Calculated properties

r²SCAN+rVV10 run on rhombohedral In4CdSb4Se [R3m, no. 160] finished: mass density = 5.64 g/cm3, ΔE vs. competing phases = 18 meV atom⁻¹, atomization energy per atom = 2.87 eV atom⁻¹
r²SCAN run on PrEu2 [I4/mmm] finished: mass density = 6.14 g/cm3, ΔE vs. competing phases = 8 meV atom⁻¹, N(EF) = 1.29 per eV per atom
r²SCAN run on orthorhombic Re2YSiC [Cmcm, no. 63] finished: mass density = 10.75 g/cm3, ΔE vs. competing phases = -29 meV atom⁻¹, atomization energy per atom = 6.84 eV atom⁻¹, N(EF) = 0.43 per eV per atom
r²SCAN+rVV10 run on hexagonal AuSrSb [P6_3/mmc, no. 194] finished: mass density = 8.13 g/cm3, atomization energy per atom = 3.85 eV atom⁻¹, N(EF) = 0.028 per eV per atom
r²SCAN+rVV10 run on monoclinic BaC2O2N4·3H2O [P2_1/c, no. 14] finished: mass density = 2.71 g/cm3, ΔE vs. competing phases = 157 meV atom⁻¹, atomization energy per atom = 4.60 eV atom⁻¹
r²SCAN run on monoclinic IrNiO4 [P2/c, no. 13] finished: mass density = 8.76 g/cm3, ΔE vs. competing phases = 50 meV atom⁻¹, atomization energy per atom = 4.77 eV atom⁻¹, N(EF) = 0.22 per eV per atom
r²SCAN run on monoclinic Cr3AgO8 [C2/m, no. 12] finished: mass density = 4.08 g/cm3, ΔE vs. competing phases = -13 meV atom⁻¹, atomization energy per atom = 4.76 eV atom⁻¹
r²SCAN run on triclinic sodium gadolinium fluoride (NaGdF4) [P1, no. 1] finished: mass density = 5.67 g/cm3, ΔE vs. competing phases = -33 meV atom⁻¹, atomization energy per atom = 5.39 eV atom⁻¹
r²SCAN run on CsCl-type TcTi finished: mass density = 8.20 g/cm3, ΔE vs. competing phases = -48 meV atom⁻¹, atomization energy per atom = 6.00 eV atom⁻¹, N(EF) = 0.79 per eV per atom
revTPSS run on Mo2IrB2 [Pnnm] finished: mass density = 12.17 g/cm3, N(EF) = 0.49 per eV per atom
r²SCAN run on tetragonal Al5Cu2Zr [I4/mmm, no. 139] finished: mass density = 4.88 g/cm3, ΔE vs. competing phases = 19 meV atom⁻¹, atomization energy per atom = 4.30 eV atom⁻¹, N(EF) = 0.24 per eV per atom
r²SCAN run on NiZnSb [F-43m] finished: mass density = 8.03 g/cm3, ΔE vs. competing phases = -28 meV atom⁻¹, atomization energy per atom = 3.13 eV atom⁻¹, N(EF) = 0.36 per eV per atom
r²SCAN run on zinc-blende BePo [F-43m] finished: mass density = 7.16 g/cm3, ΔE vs. competing phases = -115 meV atom⁻¹, atomization energy per atom = 3.11 eV atom⁻¹ [lab value: density = 7.3 g/cm³ (sphalerite)]
r²SCAN run on Zr36B [P-3m1], no spin finished: mass density = 6.38 g/cm3, atomization energy per atom = 5.71 eV atom⁻¹, N(EF) = 0.741 per eV per atom
r²SCAN run on orthorhombic CuV2 [Immm, no. 71], ISPIN = 1 finished: mass density = 7.11 g/cm3, atomization energy per atom = 4.26 eV atom⁻¹, N(EF) = 0.824 per eV per atom
r²SCANh run on monoclinic Lu8Bi7O32As [C2, no. 5] finished: mass density = 9.64 g/cm3, ΔE vs. competing phases = 15 meV atom⁻¹